{"formula": "amino-functionalized HfO2(001) (monoclinic phase, μ-NH2 coverage 3.8/nm², μ-OH coverage 3.8/nm²)", "case": "reaction O-H* + HfCl4 → O-HfCl3* + HCl at a full inhibitor layer of aniline (bound by aniline + NH2* → C6H6N* + NH3; 3.8 per nm²), less one molecule per cell,, 1.06 nm² cell, gas at 10 Pa", "xc": "transition-state theory on ωB97M-V//r²SCAN+rVV10", "remark": "not checked against measurements; from a constrained structure, not a true saddle; the products lie above the transition state; the slab has a lower form; with estimated vibrations", "log10 of the net rate per site in s⁻¹ at 150 °C, ignoring competing reactions": -0.9, "log10 of the net rate per site in s⁻¹ at 250 °C, ignoring competing reactions": 1.9, "log10 of the net rate per site in s⁻¹ at 350 °C, ignoring competing reactions": 3.6}
{"formula": "methylated a-SiO2 (SiOCH model) with 2.8 Si-CH3 and 1.4 OH per nm²", "case": "reaction Ru(PhEt)(Et-chd) → Ru(PhEt)* + Et-chd (Ru(PhEt)(Et-chd) = (1-ethyl-1,4-cyclohexadiene)(ethylbenzene)ruthenium) at a full inhibitor layer of butylphosphonic acid (bound by BuPO3H2 + OH* → PC4H10O3* + H2O; 0.7 per nm²), 1.45 nm² cell, gas at 10 Pa", "xc": "transition-state theory on optB88-vdW//r²SCAN+rVV10", "remark": "not checked against measurements; no saddle was found; one patch of a glass that a learned potential made; the products lie above the transition state; the slab may have a lower form; with estimated vibrations", "log10 of the net rate per site in s⁻¹ at 150 °C, ignoring competing reactions": -33.0, "log10 of the net rate per site in s⁻¹ at 250 °C, ignoring competing reactions": -25.9, "log10 of the net rate per site in s⁻¹ at 350 °C, ignoring competing reactions": -21.0}
{"formula": "clean TiN (100) facet", "case": "reaction Ru(tmm)(CO)3 → Ru(tmm)(CO)2* + CO* (Ru(tmm)(CO)3 = tricarbonyl(trimethylenemethane)ruthenium) at a full inhibitor layer of phenylphosphonic acid (bound by PhPO3H2 → PC6H6O3* + ½ H2; 4.5 per nm²), less one molecule per cell,, 1.78 nm² cell, gas at 10 Pa", "xc": "transition-state theory on r²SCAN+rVV10", "remark": "not checked against measurements; a higher saddle may lie on the way; from a constrained structure, not a true saddle; with estimated vibrations", "log10 of the net rate per site in s⁻¹ at 150 °C, ignoring competing reactions": -27.2, "log10 of the net rate per site in s⁻¹ at 250 °C, ignoring competing reactions": -22.5, "log10 of the net rate per site in s⁻¹ at 350 °C, ignoring competing reactions": -19.2}
{"formula": "W(110), with half a layer of O in threefold hollows (2×1)", "case": "reaction [C6H6N]* + HfCl4 → Cl* + [C6H6N]HfCl3* at a full inhibitor layer of aniline (bound by aniline → C6H6N* + ½ H2; 3.5 per nm²), less one molecule per cell,, 1.70 nm² cell, gas at 10 Pa", "xc": "transition-state theory on optB88-vdW//r²SCAN+rVV10", "remark": "not checked against measurements; from a constrained structure, not a true saddle; other bonds change too; the product can fall back, so it assumes a further step that takes 1 s; with estimated vibrations", "log10 of the net rate per site in s⁻¹ at 150 °C, ignoring competing reactions": 4.0, "log10 of the net rate per site in s⁻¹ at 250 °C, ignoring competing reactions": 1.3, "log10 of the net rate per site in s⁻¹ at 350 °C, ignoring competing reactions": -1.1}